Formula & System & Functional & Remark & Core-level Zn 2p3/2 binding-energy shift (relative to the substrate's own line) [eV] \\
\hline
hydroxylated wurtzite ZnO(0001), with 5.6 bridging OH per nm² & surface Zn atom (bonded to 3 O, and to P of the adsorbate; 1.4 Å below the adsorbate-free surface's top heavy atom) beside intact adsorbed PH3, coverage 0.92 per nm² & PBEsol ΔSCF on r²SCAN+rVV10 geometries & its lab check passed, but had no case like this; the slab has an unscreened polarization field; the slab's own field lowers the top's lines by roughly 0.2 eV against the substrate's; a bond of the surface opens & 0.42 \\